{"formula": "cesium copper tribromide (CsCuBr3)", "sg": "I4/mmm, #139", "case": "+0.8% uniaxial strain along [001]", "xc": "MACE-MPA-0 (machine-learned potential)", "energy relative to the unstrained cell [meV/atom]": 0.123, "uniaxial stress, positive in tension [GPa]": 0.144}
{"formula": "Cu2Ca3O5", "sg": "Immm, #71", "case": "+1% biaxial strain in the (010) plane, other dimensions held", "xc": "PET-MAD-S 1.6 (machine-learned potential)", "energy relative to the unstrained cell [meV/atom]": 2.096, "mean in-plane stress, positive in tension [GPa]": 2.655}
{"formula": "ordered W0.25Mo0.75Se0.75Te1.25", "sg": "P3m1, #156", "case": "+3% biaxial strain in the (0001) plane", "xc": "rev-vdW-DF2", "remark": "doubtful", "energy relative to the unstrained cell [meV/atom]": 20.56}
{"formula": "In3Ga2Sb5", "sg": "I-4m2", "case": "+1.5% shear strain between [110] and [001]", "xc": "PBEsol", "energy relative to the unstrained cell [meV/atom]": 0.679, "shear stress [GPa]": 0.451}
{"formula": "cesium lead bromide (CsPbBr3)", "sg": "P4/mbm, #127", "case": "-3% uniaxial strain along [100], other dimensions held", "xc": "r2SCAN", "energy relative to the unstrained cell [meV/atom]": 3.381, "uniaxial stress, positive in tension [GPa]": -0.842}
{"formula": "GaAgMgBa", "sg": "R3m, #160", "case": "+1.2% uniaxial strain along [0001]", "xc": "PBEsol", "remark": "doubtful", "energy relative to the unstrained cell [meV/atom]": 0.510}
{"formula": "Hg4BeSe5", "sg": "I-4, #82", "case": "+1.6% biaxial strain in the (100) plane, other dimensions held", "xc": "PET-OMat-S (machine-learned potential)", "energy relative to the unstrained cell [meV/atom]": 4.401, "mean in-plane stress, positive in tension [GPa]": 1.547}
{"formula": "SnIrMn2Sc3Ge2", "sg": "Amm2, #38", "case": "+3% uniaxial strain along [010]", "xc": "MACE-MPA-0 (machine-learned potential)", "energy relative to the unstrained cell [meV/atom]": 3.935, "uniaxial stress, positive in tension [GPa]": 2.385}
{"formula": "Tl2GeSe3", "sg": "P-1", "case": "+0.75% biaxial strain in the (001) plane", "xc": "PET-MAD-S 1.6 (machine-learned potential)", "energy relative to the unstrained cell [meV/atom]": 0.351, "mean in-plane stress, positive in tension [GPa]": 0.230}
{"formula": "ordered In0.5Ga0.5B2As3", "sg": "Cm, #8", "case": "-1% uniaxial strain along [001]", "xc": "r2SCAN", "energy relative to the unstrained cell [meV/atom]": 1.114, "uniaxial stress, positive in tension [GPa]": -2.054}
{"formula": "BaSrCo4O8", "sg": "P-3", "case": "-1.5% uniaxial strain along [0001]", "xc": "MACE-MPA-0 (machine-learned potential)", "energy relative to the unstrained cell [meV/atom]": 1.074, "uniaxial stress, positive in tension [GPa]": -1.529}
{"formula": "W5Mo7", "sg": "P2/m", "case": "+1% biaxial strain in the (001) plane", "xc": "PBEsol", "energy relative to the unstrained cell [meV/atom]": 4.299, "mean in-plane stress, positive in tension [GPa]": 4.811}
{"formula": "PbZrO3", "sg": "R-3", "case": "+1% uniaxial strain along [0001]", "xc": "SevenNet-0 (machine-learned potential)", "energy relative to the unstrained cell [meV/atom]": 0.069, "uniaxial stress, positive in tension [GPa]": 0.099}
{"formula": "CoCr3", "sg": "Pm-3n, #223", "case": "-1.6% uniaxial strain along [001]", "xc": "LDA", "remark": "doubtful", "energy relative to the unstrained cell [meV/atom]": 3.969, "uniaxial stress, positive in tension [GPa]": -7.689}
{"formula": "HgZnSe2", "sg": "Cm", "case": "-1.5% uniaxial strain along [11-20]", "xc": "r2SCAN", "energy relative to the unstrained cell [meV/atom]": 1.117, "uniaxial stress, positive in tension [GPa]": -0.773}
{"formula": "BiSnIn", "sg": "Pnma, #62", "case": "+1.5% biaxial strain in the (010) plane", "xc": "MACE-MPA-0 (machine-learned potential)", "energy relative to the unstrained cell [meV/atom]": 2.364, "mean in-plane stress, positive in tension [GPa]": 0.836}
{"formula": "Mg3Pb3SSe5", "sg": "P3m1, #156", "case": "+1.5% shear strain between [0001] and [1-100]", "xc": "r2SCAN", "energy relative to the unstrained cell [meV/atom]": 0.705, "shear stress [GPa]": 0.619}
{"formula": "Ni2CoTi", "sg": "P4/mmm, #123", "case": "-2% biaxial strain in the (001) plane", "xc": "SevenNet-l3i5 (machine-learned potential)", "energy relative to the unstrained cell [meV/atom]": 8.409, "mean in-plane stress, positive in tension [GPa]": -6.080}
{"formula": "zinc selenide (ZnSe)", "sg": "P6_3mc, #186", "case": "-1.6% uniaxial strain along [11-20]", "xc": "PET-MAD-S 1.6+D3(BJ) (machine-learned potential)", "energy relative to the unstrained cell [meV/atom]": 1.569, "uniaxial stress, positive in tension [GPa]": -1.389}
{"formula": "ordered Mg0.25Cd0.75O", "sg": "Pmmm, #47", "case": "+3% biaxial strain in the (001) plane, other dimensions held", "xc": "HSE06", "remark": "doubtful: two programs disagree under PBEsol", "energy relative to the unstrained cell [meV/atom]": 20.80}
{"formula": "WSc6O12", "sg": "R-3, #148", "case": "-2.4% biaxial strain in the (0001) plane", "xc": "PBEsol", "remark": "doubtful: two programs disagree under PBEsol", "energy relative to the unstrained cell [meV/atom]": 14.37}
{"formula": "In2Au3PdCa2", "sg": "P3m1, #156", "case": "+2% biaxial strain in the (0001) plane", "xc": "MACE-MPA-0 (machine-learned potential)", "energy relative to the unstrained cell [meV/atom]": 6.576, "mean in-plane stress, positive in tension [GPa]": 2.269}
{"formula": "HfAgScS4", "sg": "Imma, #74", "case": "-2% uniaxial strain along [010]", "xc": "PET-OMAD-S (machine-learned potential)", "energy relative to the unstrained cell [meV/atom]": 1.605, "uniaxial stress, positive in tension [GPa]": -1.234}
{"formula": "Bi2InS4I", "sg": "C2/m", "case": "+1.5% biaxial strain in the (001) plane", "xc": "r2SCAN", "energy relative to the unstrained cell [meV/atom]": 2.978, "mean in-plane stress, positive in tension [GPa]": 1.164}